DFT results

Ge2BiSbTe5 in R3m
functional: r2SCAN+rVV10
remark: doubtful: the gap is so narrow that the bands may be inverted
CBM effective mass: 0.18 m_e

Cu10HfSr in #191, -0.75% biaxial strain in the (10-10) plane
functional: DFT (LDA)
atomic volume: 13.4 Å3/atom